At the r2SCAN meta-GGA level, an O atom (bonded to 1 In, 1 Ga and 2 Zn; 2.76 Å from the defect) at an O vacancy (charge +2; the missing O was bonded to 1 In and 2 Ga; nearest metals Ga at 2.1 Å, In at 2.2 Å, Ga at 2.4 Å, Zn at 3.0 Å and Ga at 3.0 Å) in a-InGaZnO$_4$ (cooling rate 270 K/ps) (remark: such values missed their lab check; a learned potential made the glass; includes a lasting rearrangement of the glass) shows a quadrupole coupling C_Q of ¹⁷O of -3.60 MHz and a field-gradient asymmetry η of 0.52.